According to SevenNet-0 (machine-learned potential), CaMgAg3AuIn2 [R-3m] has a highest phonon frequency at q = 0 for the cell used in the calculation of 191.7 cm-1.
According to rev-vdW-DF2, Sn5S3Se6Te [P3m1, #156] has a heat of formation of -0.34 eV/atom.
According to PBEsol, Pt5ZnP [P4/mmm, #123] (at 10 GPa) has a volume of 14.2 Å³/atom.
At the HSE06 level, BaPdZn3 [Pm-3m, #221] (at 2 GPa) shows a density of states within about 0.2 eV of the Fermi energy of 0.332 states/eV per atom.